Calculated properties

Within r2SCAN+rVV10//rev-vdW-DF2, SiI<sub>2</sub>* on NiSi(010) (Ni/Si termination, cell with b < a < c) (remark: the same calculation in rev-vdW-DF2 missed its lab check) is found to have a ΔE<sub>ads</sub> (negative for stable adsorption) of -3.60 eV and an E<sub>form</sub> (ref. HI(g), SiH<sub>4</sub>(g), H<sub>2</sub>(g)) of -3.42 eV.

CH2CCH2 adsorbed on Ir(111) was studied in rev-vdW-DF2 (remark: this method missed its lab check), where its ΔE<sub>ads</sub> (negative for stable adsorption) equals -2.66 eV and its formation energy referenced to gas-phase CH<sub>4</sub> and H<sub>2</sub> equals 2.05 eV.

CH2CHCHCO adsorbed on Rh(211) was studied in RPBE//rev-vdW-DF2 (remark: the same calculation in rev-vdW-DF2 missed its lab check), where its ΔE<sub>ads</sub> (negative for stable adsorption) equals -1.63 eV and its E<sub>form</sub> (ref. CH<sub>4</sub>(g), H<sub>2</sub>O(g), H<sub>2</sub>(g)) equals 5.09 eV.

AlCl3 adsorbed on bare rutile SnO2(110) (coverage 0.78 per nm², intact) was studied in ωB97M-V//r2SCAN+rVV10 (remark: not checked against measurements; partly dissociated, with a bond stretched by over 18%; depends on the slab's thickness; counts from the monomer, though the vapour can be largely dimers), where its binding energy to the surface (negative if bound) equals -3.63 eV.